Computed values

SrAg$_{2}$Sn$_{2}$ [P4/nmm]; r²SCAN; reflectance dip wavelength: 510 nm; reflectivity at the dip: 32 %
MoZn$_{5}$ [Cmmm]; r²SCAN; reflectance dip wavelength: 460 nm; reflectivity at the dip: 45 %